First-principles data

Crystal	Symmetry	Case	Functional	BSE binding energy of the lowest singlet exciton [eV]	Energy of the first bright exciton relative to the lowest singlet exciton [meV]	Splitting between the lowest singlet and the first non-dark singlet [meV]	Total oscillator strength per unit volume of the lowest-energy bright exciton [per nm³]	Oscillator strength f of the lowest-energy bright exciton, maximized over light polarization [per nm³]	Energy of the lowest singlet exciton relative to the lowest triplet [meV]
KH₄ClF₄	I-42m	gap: G0W0	the Bethe-Salpeter equation (on r2SCAN's bands)	1.937	0.000	0.000	0.79	2.4	273.9